Calculated properties

Calculations on an H atom (neighbours Zn at 1.69 Å (which has 3 O), Zn at 1.70 Å (2 O); nearest O at 2.85 and 2.89 Å) at an O vacancy holding two H (charge 0; as two H on metals; the missing O was bonded to 1 Ga and 2 Zn; nearest metals Zn at 1.5 Å, Zn at 2.7 Å, Zn at 2.8 Å, Zn at 3.5 Å and Ga at 3.5 Å) in InGaZnO4 (amorphous) with LAK on r2SCAN geometries (remark: such values missed their lab check, which had only other elements; a learned potential made the glass; the structure isn't a minimum in HSE06; includes a lasting rearrangement of the glass) yield a quadrupole coupling C_Q of ²H of 0.087 MHz and a field-gradient asymmetry η of 0.02.